Within r2SCAN, Ni4Te3SO4 (I4mm, No. 107) (no spin) is found to have a density of electronic states g(E) within roughly 0.4 eV on either side of the Fermi level of 0.653 states/eV per atom.

Within PBEsol, YNbSe4 (C2/c, No. 15) (+2.25% biaxial strain in the (100) plane, other dimensions held) is found to have a density of electronic states g(E) within roughly 0.4 eV on either side of the Fermi level of 0.154 states/eV per atom, an energy difference ΔE with respect to the unstrained lattice of 11.00 meV/atom and an average of the two in-plane principal stresses (tension taken as positive) of 3.264 GPa.

NiMn (P4/mmm) was studied in PBEsol+SOC, where its density of electronic states g(E) within roughly 0.4 eV on either side of the Fermi level equals 1.073 states/eV per atom, its maximum local spin moment equals 2.723 μB and its maximum absolute site-resolved orbital moment m_orb equals 0.016 μB.

Within MS0, NbFeIrNi (Pmmm, No. 47) (spins parallel) is found to have a density of electronic states g(E) within roughly 0.4 eV on either side of the Fermi level of 0.510 states/eV per atom, a spin polarisation of the electronic states near the Fermi level of -23.96 % and a maximum local spin moment of 1.773 μB.

Within LDA, Co3CuSe4S4 (C2/m, No. 12) (+3% shear strain between [010] and [100]) is found to have a density of electronic states g(E) within roughly 0.4 eV on either side of the Fermi level of 0.650 states/eV per atom.

VPd3 (Pm-3m) (spins up-up-down-down) was studied in LDA, where its density of electronic states g(E) within roughly 0.4 eV on either side of the Fermi level equals 1.295 states/eV per atom, its maximum local spin moment equals 0.989 μB and its relative energy (FM start = 0) equals 91.71 meV per V atom.

Within PBEsol, FeBi2 (I4/mcm) (spins parallel) is found to have a density of electronic states g(E) within roughly 0.4 eV on either side of the Fermi level of 0.936 states/eV per atom, a spin polarisation of the electronic states near the Fermi level of -62.79 % and a maximum local spin moment of 2.424 μB.

Within r2SCAN, orthorhombic MnAl6 is found to have a density of electronic states g(E) within roughly 0.4 eV on either side of the Fermi level of 0.313 states/eV per atom.

Within HSE06, NbCrPt14 (P-1) is found to have a density of electronic states g(E) within roughly 0.4 eV on either side of the Fermi level of 0.670 states/eV per atom, a spin polarisation of the electronic states near the Fermi level of 14.23 % and a maximum local spin moment of 3.302 μB.

Mg3NbIr4 (I4_1/amd, No. 141) was studied in r2SCAN, where its density of electronic states g(E) within roughly 0.4 eV on either side of the Fermi level equals 0.280 states/eV per atom and its relative energy E_rel (reference: P4/mmm ordering) equals 8.226 meV/atom.

LaOsAl4 (Pmma, No. 51) (+1.2% biaxial strain in the (010) plane) was studied in r2SCAN, where its density of electronic states g(E) within roughly 0.4 eV on either side of the Fermi level equals 0.384 states/eV per atom and its average of the two in-plane principal stresses (tension taken as positive) equals 1.741 GPa.

Ca5Pt2Sn (I4/mcm) was studied in r2SCAN, where its density of electronic states g(E) within roughly 0.4 eV on either side of the Fermi level equals 0.492 states/eV per atom, its Hill-averaged shear modulus G_H equals 20.78 GPa, its E_Hill equals 53.72 GPa, its elastic constant C11 equals 68.69 GPa, its elastic constant C12 equals 39.08 GPa and its elastic constant C13 equals 30.43 GPa.

Within N12, W6Cu7 (R-3m, No. 166) (+3% uniaxial strain along [1-100]) is found to have a density of electronic states g(E) within roughly 0.4 eV on either side of the Fermi level of 0.694 states/eV per atom.

Y3InN2 (P6_3/mmc, No. 194) (at 4 GPa) was studied in PBEsol, where its density of electronic states g(E) within roughly 0.4 eV on either side of the Fermi level equals 0.412 states/eV per atom.

Ti4InO3 (P6_3/mmc, No. 194) (on the lattice of Ti4InN3) was studied in AM05, where its density of electronic states g(E) within roughly 0.4 eV on either side of the Fermi level equals 0.595 states/eV per atom.

Within r2SCAN, Co8Fe4SnSi3 (Pm-3m) is found to have a density of electronic states g(E) within roughly 0.4 eV on either side of the Fermi level of 0.356 states/eV per atom, a spin polarisation of the electronic states near the Fermi level of -16.84 % and a maximum local spin moment of 3.137 μB.